Calculated properties

WGeSi(110) surface (I4mm), 7.0 Å thin film / optB86b-vdW / E_vac − E_F: 4.56 eV
ZrTi3Te4P2, neutral phosphorus monovacancy (next to 4 Ti and 2 Zr) in a sheet, 20-atom supercell / DFT (LDA) / E_vac − E_F: 5.14 eV
Ga2PAs(001) surface (C2/m), 13.4 Å thin film / DFT (LDA) / E_vac − E_F: 4.63 eV
CrB-type BaPb(001) surface (Cmcm), 14.4 Å thin film / AM05 / E_vac − E_F: 2.41 eV